Calculated properties

Formula	Space group	Method	Remark	net magnetization [μB per atom]
CaLaAlO4	Cmcm	r2SCAN meta-GGA	-	0.00
Eu<sub>2</sub>Zn<sub>2</sub>As<sub>3</sub>	#12	r2SCAN+rVV10	-	1.99
FeSbSe	P21/c	r2SCAN meta-GGA	-	0.00
SmIr<sub>3</sub>B<sub>2</sub>	#191	r2SCAN meta-GGA	4f moments left out	0.00
ZrMoSi	#62	DFT-LDA	-	0.00
Hf<sub>6</sub>N	#162	r2SCAN+rVV10	-	0.00
MgZr2	R-3m	r2SCAN meta-GGA	-	0.00
α-MoTe<sub>2</sub>	-	optB86b-vdW	-	0.00
Mg4In5Ga	P-1	r2SCAN+rVV10	-	0.00
NbGa<sub>2</sub>	#141	r2SCAN meta-GGA	-	0.00
Li16Fe8CrB7O32	C2	HSE06 hybrid DFT	the magnetic order is undecided	0.11
Zr<sub>5</sub>Ga<sub>6</sub>	#65	r2SCAN meta-GGA	-	0.00
ordered Ge<sub>0.1875</sub>Si<sub>0.8125</sub>	#1	r2SCAN meta-GGA	-	0.00
CaCd2Se2S	Cmc21	r2SCAN+rVV10	-	0.00
AgZn2InS4	I-42m	HSE06 hybrid DFT	-	0.00
LaIr<sub>2</sub>Al<sub>9</sub>	#141	r2SCAN meta-GGA	-	0.00